When structure no. 282238 of silicon incorporating 2 carbon and 2 oxygen with no host atoms removed is calculated with PBEsol, the E − E_initial is -0.74 eV.